Simulation summary

We ran r2SCAN+U on CdCrF6 (R-3) and found that its pressure derivative of the band gap is -31.9 meV/GPa, its computed band gap volume deformation potential is 0.70 eV, its computed direct band gap deformation potential ∂E_g,dir/∂ln V is 0.81 eV, its log-log slope of magnetic moment versus volume is 0.01 and its incompressibility K is 21.8 GPa. When Sr₄Mn₃O₁₀ (Cmce) is calculated with r2SCAN+U, the pressure derivative of the band gap is 7.0 meV/GPa, the computed band gap volume deformation potential is -0.80 eV, the computed direct band gap deformation potential ∂E_g,dir/∂ln V is -0.85 eV, the log-log slope of magnetic moment versus volume is 0.31 and the incompressibility K is 115 GPa.